Simulation summary

osbornite (TiN), (001) face, 10.4 Å thick by MACE-MPA-0 (machine-learned potential) -> E_surf 1.24 J/m^2
Hf3Ge2 [P4/mbm, no. 127], (100) face, 10.7 Å thick by DFT-PBEsol -> E_surf 2.38 J/m^2